Computed values

According to GGA-PBE, CsSc2CAs (P4mm) (remark: doubtful) has a directionally averaged hole effective mass (harmonic mean) of 0.995 mₑ. According to GGA-PBE, Ba2AgAuBi2 (P-3m1) (periodic 2/2 multilayer) has a bulk modulus of 36 GPa. At the LDA level, a 2D slab of MgI2 (magnesium iodide) (bilayer, 0° twist, I atop Mg) shows a calculated direct band gap of 3.720 eV. According to PET-OMAD-S (machine-learned potential), a 2D slab of Ti2Te2P (remark: doubtful: it includes the strain energy of another functional's geometry) has an enthalpy of formation of -0.95 eV per atom.